Simulation summary

When the (11-20) surface of HfTaVC2 (R3m) (7.8 Å film) is calculated with r2SCAN+D3(BJ)-ATM, the electronic DOS in a window of about ±0.2 eV centered on the Fermi energy is 0.509 states/eV per atom.